First-principles data

## low-density a-InGaZnO4 (ρ = 5.24 g/cm³), O atom (bonded to 1 Ga and 2 Zn; 3.67 Å from the defect) at interstitial H (charge -1; as a hydroxyl; nearest metals Zn at 2.4 Å, Zn at 2.5 Å, Zn at 2.6 Å, In at 3.1 Å and Ga at 3.3 Å)
LAK on r2SCAN geometries results
remark: such values missed their lab check; a learned potential made the glass; metals trap two of the electrons, and in HSE06 such forms are almost never as stable as charge +1; includes a lasting rearrangement of the glass
C_Q(¹⁷O): -4.01 MHz

## a-In–Ga–Zn–O with cation ratio In:Ga:Zn = 1:2:1, O atom (bonded to 1 In and 3 Zn; 3.04 Å from the defect) at an O vacancy holding one H (charge -1; as H on metal; the missing O was bonded to 1 In, 2 Ga and 1 Zn; nearest metals Ga at 1.6 Å, In at 1.8 Å, Ga at 2.1 Å, Zn at 2.6 Å and Zn at 3.6 Å)
LAK on r2SCAN geometries results
remark: such values missed their lab check; a learned potential made the glass; metals trap two of the electrons, and in HSE06 such forms are almost never as stable as charge +1; the sign means little, as η is near 1
C_Q(¹⁷O): 1.69 MHz

## a-In–Ga–Zn–O with cation ratio In:Ga:Zn = 10:1:1, O atom (bonded to 4 In at 2.09 to 2.45 Å), defect-free, melt-quenched sample 2
HSE06 on r2SCAN geometries results
remark: such values missed their lab check; a learned potential made the glass
C_Q(¹⁷O): -1.53 MHz

## amorphous In-Ga-Zn oxide (In:Ga:Zn = 1:1:4), O atom (bonded to 1 In, 1 Ga and 2 Zn at 1.87 to 2.32 Å), defect-free, quenched sample 1
HSE06 on r2SCAN geometries results
remark: such values missed their lab check; a learned potential made the glass
C_Q(¹⁷O): 1.68 MHz

## a-In–Ga–Zn–O with cation ratio In:Ga:Zn = 5:1:3, O atom (bonded to 3 In; 2.72 Å from the defect) at interstitial H (charge -1; as a hydroxyl; nearest metals Zn at 2.6 Å, In at 2.6 Å, Zn at 3.0 Å, In at 3.0 Å and In at 3.2 Å)
HSE06 on r2SCAN geometries results
remark: such values missed their lab check; a learned potential made the glass; it may ionize in a larger cell; metals trap two of the electrons, and in HSE06 such forms are almost never as stable as charge +1; includes a lasting rearrangement of the glass
C_Q(¹⁷O): 4.90 MHz

## amorphous In-Ga-Zn oxide (In:Ga:Zn = 1:3:2), O atom (neighbours Ga at 1.86 Å (which has 4 O), Ga at 1.92 Å (4 O), Ga at 1.95 Å (3 O); 2.98 Å from the defect) at an O vacancy (charge 0; the missing O was bonded to 2 Ga and 1 Zn; nearest metals Ga at 1.6 Å, Ga at 1.7 Å, Zn at 1.8 Å, Ga at 3.7 Å and Zn at 3.9 Å)
HSE06 on r2SCAN geometries results
remark: such values missed their lab check; a learned potential made the glass
C_Q(¹⁷O): 6.01 MHz
quadrupolar asymmetry parameter η_Q: 0.22

## amorphous In-Zn mixed oxide with a molar In-to-Zn ratio of 1:1, O atom (bonded to 3 In at 2.05 to 2.08 Å), defect-free, melt-quenched sample 2
r2SCAN with semicore states results
remark: such values missed their lab check; a learned potential made the glass
C_Q(¹⁷O): 4.72 MHz

## a-In–Ga–Zn–O with cation ratio In:Ga:Zn = 2:1:1, O atom (neighbours Zn at 1.90 Å (which has 4 O), Zn at 1.96 Å (4 O), Zn at 1.97 Å (3 O), In at 2.19 Å (6 O); H at 2.14 Å; 2.02 Å from the defect) at an O vacancy holding one H (charge -1; as H on metal; the missing O was bonded to 1 Ga and 2 Zn; nearest metals Zn at 1.6 Å, Ga at 1.6 Å, Zn at 2.2 Å, Zn at 2.6 Å and In at 3.3 Å)
r2SCAN results
remark: such values missed their lab check; a learned potential made the glass; the structure isn't a minimum in HSE06; it may ionize in a larger cell; metals trap two of the electrons, and in HSE06 such forms are almost never as stable as charge +1
C_Q(¹⁷O): 2.78 MHz
quadrupolar asymmetry parameter η_Q: 0.71

## amorphous In-Zn mixed oxide with a molar In-to-Zn ratio of 1:5, O atom (bonded to 1 In and 3 Zn; 2.73 Å from the defect) at interstitial H (charge -1; as a hydroxyl; nearest metals Zn at 2.4 Å, Zn at 2.5 Å, Zn at 2.5 Å, Zn at 2.6 Å and Zn at 2.7 Å)
LAK on r2SCAN geometries results
remark: such values missed their lab check; a learned potential made the glass; metals trap two of the electrons, and in HSE06 such forms are almost never as stable as charge +1; includes a lasting rearrangement of the glass
C_Q(¹⁷O): -1.29 MHz

## amorphous In-Ga-Zn oxide (In:Ga:Zn = 2:2:1), O atom (bonded to 1 In, 1 Ga and 1 Zn at 1.81 to 2.12 Å), defect-free, quenched sample 3
HSE06 on r2SCAN geometries results
remark: such values missed their lab check; a learned potential made the glass
C_Q(¹⁷O): 5.16 MHz

## amorphous Ga-Zn oxide (Ga:Zn = 2:1), O atom (bonded to 3 Zn; 3.16 Å from the defect) at interstitial H (charge -1; as H on metal; nearest metals Zn at 1.6 Å, Zn at 1.7 Å, Zn at 2.4 Å, Zn at 2.8 Å and Ga at 3.5 Å)
LAK on r2SCAN geometries results
remark: such values missed their lab check; a learned potential made the glass; usually not the lowest form at this charge; includes a lasting rearrangement of the glass
C_Q(¹⁷O): 4.30 MHz

## amorphous In-Ga-Zn oxide (In:Ga:Zn = 4:1:1), O atom (bonded to 2 In, 1 Ga and 1 Zn; 3.74 Å from the defect) at interstitial H (charge -1; as H on metal; nearest metals In at 1.8 Å, In at 2.5 Å, In at 2.9 Å, Zn at 3.3 Å and Zn at 3.5 Å)
r2SCAN results
remark: such values missed their lab check; a learned potential made the glass; usually not the lowest form at this charge; includes a lasting rearrangement of the glass
C_Q(¹⁷O): -2.06 MHz
quadrupolar asymmetry parameter η_Q: 0.70